DFT results

1. LiGe in Immm: LDA+SOC density of states N(E) averaged over approximately EF ± 0.2 eV 0.171 states/eV per atom, Fermi-surface average of vF 6.222 10⁵ m/s
2. ZrSiCSn in P3m1: DFT-PBE atomic volume 19.3 Å^3/atom
3. PbSiSe3 in R3m: rev-vdW-DF2 a 3.663 angstrom, c-axis length 32.62 angstrom, crystal density 6.205 g/cm³, mean NN distance 2.634 angstrom
4. BaSrHf2O6 in P4/mmm, -1.5% biaxial strain in the (110) plane: PET-OMAD-S (machine-learned potential) atomic volume 13.8 Å^3/atom
5. ordered Ge0.25Si0.75 in P3m1: DFT-PBEsol calculated minimum vertical band gap 0.630 eV
6. CrZrN2 in P-6m2: DFT-PBEsol crystal density 7.169 g/cm³, mean NN distance 2.107 angstrom, a 2.870 angstrom, c-axis length 5.558 angstrom, avg. NN distance at the Cr site (6 neighbors) 2.047 angstrom
7. ScSi2TaO8 in I-4m2, -0.75% biaxial strain in the (110) plane: DFT-PBEsol total energy per atom referenced to zero strain 1.397 meV per atom, half-trace of the in-plane stress tensor (compression negative) -2.639 GPa
8. PbSrF4 in P4/nmm, fixed BaPbF4 cell: HSE06@PBE calculated Eg 5.52 eV